formula; space group; system; theory; remark; result
cubic BAs; F-43m; N on As's site, charge -1, 1 unpaired electron, N relaxed off the site, no free-carrier scattering; r2SCAN + T-matrix and Boltzmann transport; "this method missed its lab check on dopants that give free carriers; leaves out scattering by the defect's spin or reorientation"; "threshold defect concentration (lowering the lattice thermal conductivity at 300 K by 10%) 5.1e+17 cm⁻³; threshold defect concentration (lowering the lattice thermal conductivity at 300 K by 50%) 5.2e+18 cm⁻³"
gas-phase dissociative electron attachment e⁻ + SiCl3(NHMe) → SiCl2(NHMe) + Cl⁻; -; -; PBE0-D3(BJ)//ωB97X-D3(BJ); not checked against measurements; thermochemical threshold energy at 0 K 1.12 eV
InGaZnO4 (amorphous, low density, 5.53 g/cm³); -; "Ga atom (neighbours O at 1.83, 1.83 and 1.86 Å; H at 1.67 Å; nearest metal In at 3.02 Å; 1.67 Å from the defect) at an O vacancy holding one H (charge +1; as H on metal; the missing O was bonded to 2 In, 1 Ga and 1 Zn; nearest metals Ga at 1.7 Å, Zn at 2.0 Å, In at 2.6 Å, In at 2.9 Å and Ga at 3.2 Å)"; r2SCAN meta-GGA; "such values missed their lab check; a learned potential made the glass"; "quadrupole coupling C_Q of ⁷¹Ga -15.3 MHz; field-gradient asymmetry η 0.61"
the gas-phase reaction SePh2 → SePh + Ph; -; -; ωB97M(2)//PBE0-D3(BJ); not checked against measurements; bond dissociation enthalpy at 298 K 315.2 kJ/mol
Ir; Fm-3m; free-standing 3.08 nm thick (100) film, 16 atomic layers, 300 K, current along [001]; r2SCAN meta-GGA; not checked against measurements; "ballistic conductance per width 67.2 G₀/nm; ballistic conductance per cross-sectional area 1.69 ×10¹⁵ S/m²; ratio to the bulk's ballistic conductance per area 0.835; ratio to the bulk's conductivity (at the same constant relaxation time) 0.701"
the transition state for diffusion of F into the Cu(111) surface; -; 2.0 F atoms/nm², between its most stable site up to 2.15 Å deep and that 2.15 to 4.3 Å deep; rev-vdW-DF2; the saddle leads to a state with a displaced host atom; "largest displacement of a host atom 3.58 Å; strain energy of the host lattice 2.90 eV"
surface reaction SiH2Cl2_ads → SiHCl2_ads + H_ads on single-crystal Ru(0001); -; -; r2SCAN+rVV10//rev-vdW-DF2; "the same calculation in rev-vdW-DF2 missed its lab check; it probably has a faster way to split; no saddle, as the path falls straight to the products; a reactant or product has no intact minimum"; energy of the proposed path's top relative to the gas-phase reactant -0.65 eV
aqueous cleavage of the Si-F bond of Si(OSiH3)2(OH)-F (a cluster model of fluorinated SiO2) by OH⁻; -; associative pathway, 3 additional explicit waters, etchant concentration 1 mol/L; ωB97M-V/C-PCM//B3LYP-D4; this method missed its lab check; "Gibbs energy of the reactant complex relative to the separated reactants (25 °C) -28.4 kJ/mol; Gibbs energy of the first transition state relative to the separated reactants (Si-O forms and 2 H transfers, 25 °C) 23.4 kJ/mol; Gibbs energy of the intermediate relative to the separated reactants (adduct, 25 °C) -30.0 kJ/mol; Gibbs energy of the second transition state relative to the separated reactants (Si-F breaks, 25 °C) -17.4 kJ/mol; Gibbs energy of the product complex relative to the separated reactants (25 °C) -39.0 kJ/mol"
the gas-phase reaction [Sn(OEt)2]2 → 2 Sn(OEt)2; -; -; r2SCAN-D4//PBE0-D3(BJ); not checked against measurements; dissociation enthalpy at 298 K 165.9 kJ/mol
TaN; P-6m2, hexagonal; hydrogen diffusing interstitially, top of the minimum-energy path for diffusion along [001], 1 N in the first coordination shell of H; r2SCAN meta-GGA; -; "vibrational energy ħω of H in the fixed host (lower of two modes across the path) 139 meV; vibrational energy ħω of H in the fixed host (higher of two modes across the path) 261 meV"
gaseous W(NO)⁺; -; quintet, cation of: nitrosyltungsten; PBE0-D3(BJ)//ωB97X-D3(BJ); "the singlet is spin-contaminated, so the true gap may differ much; a ground state's spin is unsure"; electronic energy of the singlet relative to the quintet 0.43 eV
zinc-blende GaP; -; V_Ga-V_P complex, charge +1, spin 1/2, about Cs symmetry, nucleus: Ga with 4 P at 2.34 to 2.41 Å, 5.77 Å from the atom with the most spin, mean of 2 alike; HSE06 hybrid DFT; -; "net spin on the atom (in its Voronoi cell) 0.015 electrons; net s spin on the atom (in its PAW sphere) 0.003 electrons; net p spin on the atom (in its PAW sphere) 0.011 electrons; net d spin on the atom (in its PAW sphere) 0.002 electrons"
CO adsorbed on bare Rh(111); -; coverage 1.01 per nm², intact; r2SCAN+rVV10; -; "deformation energy of the surface 0.11 eV; deformation energy of the adsorbate 0.17 eV; interaction energy of the deformed adsorbate and surface -2.52 eV; nonlocal dispersion term of the adsorption energy -0.18 eV; zero-point energy change on adsorption 0.05 eV; highest harmonic wavenumber of the adsorbate 1776 cm-1"
the gas-phase dissociative electron attachment e⁻ + BuPO3H2 → CH3CH2CH2CH2PO2OH⁻ + H; -; parent molecule: butylphosphonic acid; PBE0-D3(BJ)//ωB97X-D3(BJ); not checked against measurements; thermochemical threshold energy at 0 K 0.84 eV
gaseous PH2; -; name: phosphorus dihydride; ωB97M-V//ωB97X-D3(BJ); -; "P 3p share of the orbital emptied by vertical ionization 99 %; root-mean-square radius of the orbital emptied by vertical ionization 1.4 Å"
diamond (C); -; point defect Os_C, spin state with total moment 0 μB for defect charge 0 and 1 μB for defect charge -1; HSE06 hybrid DFT; -; "transition level above valence band (0/-1) 5.07 eV; transition level below conduction band (0/-1) 0.22 eV"